{"formula": "NbNiGe", "sg": "I4/mmm, tetragonal", "case": "(001) facet, 12.9 Å slab", "xc": "DFT (r2SCAN)", "surface energy γ [J/m^2]": 2.02}
{"formula": "V₆IrAu", "sg": "Pm3̄, cubic", "xc": "DFT (LDA)", "N(E) within ~0.4 eV of E_F [states/eV per atom]": 1.094}
{"formula": "UTcC₂", "sg": "Pnma, orthorhombic", "case": "(001) facet, 11.0 Å slab", "xc": "HSEsol", "computed band-gap energy [eV]": 0.00}
{"formula": "CoPtNi2", "sg": "I4/mmm", "case": "Fe substituting for Co, 1 in 8", "xc": "hybrid DFT (HSE06)", "N(E) within ~0.4 eV of E_F [states/eV per atom]": 0.282, "spin polarisation near the Fermi level [%]": -29.59, "cell spin magnetic moment [Bohr magnetons]": 36.61, "maximum site-projected spin moment [Bohr magnetons]": 3.588}
{"formula": "Ta₃CSe₃", "sg": "R3̄, rhombohedral", "xc": "r2SCAN+D3(BJ)", "a [Å]": 5.707, "length of lattice vector c [Å]": 27.21, "theoretical density [g/cm3]": 10.28, "average nearest-neighbour interatomic distance [Å]": 2.343, "average interlayer distance d [Å]": 9.070}
{"formula": "ordered ZnS₀.₆Te₀.₄", "sg": "R3m, rhombohedral", "case": "point defect P_S (site 3 of 3), 1 out of 12", "xc": "MACE-MPA-0 (machine-learned potential)", "substitutional energy [eV]": 1.12}
{"formula": "NbMo₃Se₆Te₂", "sg": "P3m1, trigonal", "case": "point defect V_Mo⁰ (site 2 of 3), supercell size: 36 atoms, reference: pure elements", "xc": "rVV10", "formation energy E_f [eV]": 3.31}
{"formula": "GeTe2", "sg": "I-42d", "xc": "MACE-MPA-0 (machine-learned potential)", "remark": "doubtful: it relaxed to a cell whose proportions differ from the given one's by over 8%", "second-order elastic constant C44 [GPa]": 9.74, "Poisson's ratio (Hill)": 0.335, "longitudinal sound velocity v_l (polycrystalline) [km/s]": 2.090, "v_t (polycrystal) [km/s]": 1.040, "Debye temperature derived from elastic moduli [K]": 106.0}
{"formula": "ordered BiSeCl₀.₅I₀.₅", "sg": "P3m1, trigonal", "case": "point defect Ge_Bi (6-fold site), 1 out of 8", "xc": "r2SCAN+D3(BJ)-ATM", "cell spin magnetic moment [Bohr magnetons]": 1, "maximum site-projected spin moment [Bohr magnetons]": 0.233}
{"formula": "ordered Mg₀.₄Cd₀.₂Zn₀.₄Se", "sg": "Imm2, orthorhombic", "xc": "DFT (r2SCAN)", "a [Å]": 4.136, "cell length b [Å]": 20.68, "length of lattice vector c [Å]": 5.912}
{"formula": "Ti4P3", "sg": "I-43d", "case": "Se substituting for P, 1 in 12", "xc": "PET-OMat-S (machine-learned potential)", "substitutional energy [eV]": 0.76}
{"formula": "ordered Sr₀.₂₅Ca₀.₇₅ZnO₂", "sg": "Pm, monoclinic", "xc": "vdW-DF-cx", "computed band-gap energy [eV]": 2.29}
{"formula": "CrPt₂Ni", "sg": "I4̄m2, tetragonal", "case": "point defect Ag_Ni, 1 out of 8", "xc": "DFT (r2SCAN)", "N(E) within ~0.4 eV of E_F [states/eV per atom]": 1.001, "spin polarisation near the Fermi level [%]": -16.38, "cell spin magnetic moment [Bohr magnetons]": 4.977, "maximum site-projected spin moment [Bohr magnetons]": 3.178}
{"formula": "Li2SnI4", "sg": "P-1", "xc": "DFT-PBEsol", "a [Å]": 4.383, "cell length b [Å]": 7.323, "length of lattice vector c [Å]": 8.135}
{"formula": "SrMg₅In₂", "sg": "Immm, orthorhombic", "xc": "PET-OMat-S (machine-learned potential)", "remark": "doubtful: it relaxed to a cell whose proportions differ from the given one's by over 8%", "lowest Γ-point phonon frequency excluding acoustic modes (imaginary reported as negative) [cm-1]": 55.57}
{"formula": "ordered Sc₂Se₀.₅Te₂.₅", "sg": "C2/m, monoclinic", "case": "point defect Bi_Se, 1 out of 4", "xc": "DFT (r2SCAN)", "N(E) within ~0.4 eV of E_F [states/eV per atom]": 0.216}